Simulation summary

| crystal | symmetry | system | functional | result |
|---|---|---|---|---|
| GaAlS$_3$ | Cmc2$_1$ | - | LDA | computed largest E$_g$ near the Fermi energy 2.342 eV; computed ε(lowest unoccupied) − ε(highest occupied) 2.342 eV |
| InScO$_3$ | R3m | neutral O vacancy (VO) (site 1 of 3), 35 atoms/cell | LDA | computed largest E$_g$ near the Fermi energy 1.523 eV; computed ε(lowest unoccupied) − ε(highest occupied) 0.714 eV |
| SrAlSiN$_3$ | P2$_1$ | substitutional P impurity at the N site (PN) (next to 1 Al and 2 Si), 1-in-24 replacement | N12-SX | computed largest E$_g$ near the Fermi energy 4.247 eV; computed ε(lowest unoccupied) − ε(highest occupied) 4.247 eV |
| ZrVO$_4$ | P2/c | neutral vanadium vacancy ($\mathrm{Vac_{V}}$), 24 atoms/cell | HISS | computed largest E$_g$ near the Fermi energy 1.438 eV; computed ε(lowest unoccupied) − ε(highest occupied) 0.436 eV; total magnetic moment per cell 1 μB; highest spin magnetic moment among all atomic sites 0.448 μB |